First-principles data

C (carbon) in R3̄m, +0.5% strain applied along the [0001] axis
functional: rVV10
E(ε) − E(0): 0.030 meV per atom
longitudinal stress in uniaxial tension (+) or compression (−): 0.206 GPa

La2Pt8NiPd in P63/mmc
functional: PBEsol
mean density of states in a window of roughly ±0.4 eV centred on E_F: 0.733 states/eV per atom
Hill shear modulus: 79.20 GPa
Hill-averaged Young's modulus: 209.3 GPa
Γ-point frequency of the computational cell's topmost phonon branch: 273.2 cm⁻¹
configurational energy (P6̄m2 ordering taken as zero): -0.176 meV per atom
Poisson's ratio (Hill): 0.322

Sb2SSeTe in C2/m, -1% biaxial strain in the (100) plane
functional: PET-OMat-S+D3(BJ) (machine-learned potential)
E(ε) − E(0): 1.120 meV per atom
average in-plane stress (σ_xx + σ_yy)/2 (tensile > 0): -0.682 GPa

Cr3MnSe8 in R-3m, -4.5% biaxial strain in the (0001) plane, other dimensions held
functional: PBEsol+DMFT
largest paramagnetic-state d-shell local moment at long times: 2.844 μ_B
maximum equal-time d-shell moment: 3.148 μ_B

MgZrRhIn in F4̄3m
functional: SevenNet-0 (machine-learned potential)
Hill shear modulus: 14.65 GPa
Hill-averaged Young's modulus: 42.30 GPa
elastic stiffness coefficient c11: 129.6 GPa
elastic stiffness coefficient c12: 121.8 GPa
elastic stiffness coefficient c44: 32.48 GPa
Poisson's ratio (Hill): 0.443

CuGaC4N4 in P-43m
functional: HSE06
calculated minimum vertical band gap: 4.733 eV

LuCuO₃ in R3̄c
functional: MS-B86bl
remark: doubtful: it includes the strain energy of another functional's geometry
formation enthalpy: -1.78 eV atom⁻¹

SnSe (stannous selenide) in P2₁/m, -1% strain applied along the [100] axis
functional: r2SCAN+rVV10
directional harmonic mean hole mass ⟨1/m_h*⟩⁻¹: 0.124 mₑ
E(ε) − E(0): 0.127 meV per atom
longitudinal stress in uniaxial tension (+) or compression (−): -0.148 GPa
observed: unstrained SnSe (orthorhombic, Pnma): hole mass 0.15 m_e (density-of-states)

Bi2CN2O2 in P-3m1, +2.4% biaxial strain in the (10-10) plane
functional: HSE06
c: 8.387 angstrom
density: 7.323 g/cc
mean nearest-neighbor separation: 1.846 angstrom
shortest bond length from N to its first coordination sphere: 1.229 angstrom
maximum first-shell bond length around nitrogen: 1.229 angstrom
perpendicular strain ε_⊥ along the (101̄0) normal: -2.660 %

Ti₂Ta₅ in R3̄m
functional: MACE-MPA-0 (machine-learned potential)
elastic stiffness coefficient c44: 19.64 GPa
Poisson's ratio (Hill): 0.422
polycrystalline P-wave velocity: 3.774 km s⁻¹
polycrystalline transverse sound velocity: 1.385 km s⁻¹
elastic Debye temperature θ_D: 179.1 K

TaMo in C2/m
functional: LDA
remark: doubtful: it includes the strain energy of another functional's geometry
formation enthalpy: -0.14 eV atom⁻¹

orthorhombic yttrium orthochromite
functional: vdW-DF
remark: not the ground state; doubtful: the result may have an error that comes from the set-up or the analysis
CBM effective mass: 1.95 mₑ